Calculated properties

When a Rh_Si center in elemental silicon (Si) (total magnetization (μB): 1 for q = 0, 0 for q = -1) is calculated with DD-r2SCAN (remark: such values missed their lab check), the energy released on relaxing charge state 0 from the equilibrium geometry of charge state -1 to its own is 0.18 eV, the HR factor, q = 0, starting at the q = -1 geometry is 11, the ħΩ (charge 0, 0/-1 configuration coordinate) is 17 meV, the energy released on relaxing charge state -1 from the equilibrium geometry of charge state 0 to its own is 0.18 eV, the HR factor, q = -1, starting at the q = 0 geometry is 10 and the ħΩ (charge -1, 0/-1 configuration coordinate) is 18 meV. When a N_Si center in β-trisilicon tetranitride (P6_3/m) (total magnetization (μB): 1 for q = +2, 0 for q = +1) is calculated with HISS (remark: a lower electronic state was found; such values missed their lab check), the energy released on relaxing charge state +1 from the equilibrium geometry of charge state +2 to its own is 1.55 eV.